Calculated properties

Crystal  Space group  Case  Functional  Result
Cu2 Sb2 Se5  P-3m1, trigonal  isolated sheet, 1 monolayer  PBE+D3(BJ)  mean distance to the nearest neighbour 2.660 Å; height between the outermost atoms 12.52 Å; lattice constant a 3.826 Å
(110) rock-salt TiN surface  Fm-3m, cubic  9.0 Å thick film  DFT-PBE  mean distance to the nearest neighbour 2.050 Å; distance between the film's outermost nuclei 7.448 Å; shortest distance between two atoms 1.994 Å
L10 CoPt  P4/mmm  (101) surface, 10.9 Å film  DFT-PBE  mean distance to the nearest neighbour 2.597 Å; distance between the film's outermost nuclei 8.725 Å; shortest distance between two atoms 2.553 Å
matlockite-type SrFBr  P4/nmm  (100) surface, 10.5 Å film  DFT-PBEsol  mean distance to the nearest neighbour 2.649 Å; distance between the film's outermost nuclei 8.607 Å; shortest distance between two atoms 2.374 Å
Mo1 Re1 S4  Pm, monoclinic  isolated sheet, 3-layer-thick film  PBE+D3(BJ)  mean distance to the nearest neighbour 2.386 Å; height between the outermost atoms 15.34 Å; mean spacing of the layers 6.020 Å
(110) Ge1 Si1 W1 surface  I4mm, tetragonal  4.6 Å thick film  DFT-PBE  mean distance to the nearest neighbour 2.541 Å; distance between the film's outermost nuclei 3.030 Å; shortest distance between two atoms 2.487 Å
(10-10) epsilon-TiO surface  -  7.1 Å thick film  DFT (LDA)  mean distance to the nearest neighbour 1.991 Å; distance between the film's outermost nuclei 5.267 Å; shortest distance between two atoms 1.961 Å
(11-20) Cr1 Cu1 S2 surface  R3m, rhombohedral  5.2 Å thick film  DFT-PBEsol  mean distance to the nearest neighbour 2.231 Å; distance between the film's outermost nuclei 3.687 Å; shortest distance between two atoms 2.173 Å
(110) bcc Mo surface  -  6.7 Å thick film  DFT-PBE  mean distance to the nearest neighbour 2.670 Å; distance between the film's outermost nuclei 4.304 Å; shortest distance between two atoms 2.670 Å
(100) Th2S3-type Ti2O3 surface  -  7.9 Å thick film  DFT-PBE  mean distance to the nearest neighbour 1.963 Å; distance between the film's outermost nuclei 7.975 Å; shortest distance between two atoms 1.837 Å
(11-20) ordered Cd0.5Zn0.5Te surface  R3m, rhombohedral  6.6 Å thick film  DFT-PBEsol  mean distance to the nearest neighbour 2.642 Å; distance between the film's outermost nuclei 4.982 Å; shortest distance between two atoms 2.577 Å
Se1 Te1 Zr1  P3m1, trigonal  isolated sheet, 2-layer-thick film  PBE+D3(BJ)  mean distance to the nearest neighbour 2.748 Å; height between the outermost atoms 9.779 Å; mean spacing of the layers 6.356 Å
(001) face-centered cubic Co surface  -  5.3 Å thick film  DFT-PBE  mean distance to the nearest neighbour 2.462 Å; distance between the film's outermost nuclei 3.447 Å; shortest distance between two atoms 2.462 Å
NbMo  Cmmm  (100) surface, 11.3 Å film  DFT-PBE  mean distance to the nearest neighbour 2.712 Å; distance between the film's outermost nuclei 9.617 Å; shortest distance between two atoms 2.634 Å
(100) As1 In3 Sb2 surface  I-4m2, tetragonal  9.2 Å thick film  DFT-PBE  mean distance to the nearest neighbour 2.767 Å; distance between the film's outermost nuclei 7.592 Å; shortest distance between two atoms 2.650 Å
(010) Ag1 Se1 Tl1 surface  Pnma, orthorhombic  6.9 Å thick film  DFT-r2SCAN  mean distance to the nearest neighbour 2.738 Å; distance between the film's outermost nuclei 4.957 Å; shortest distance between two atoms 2.585 Å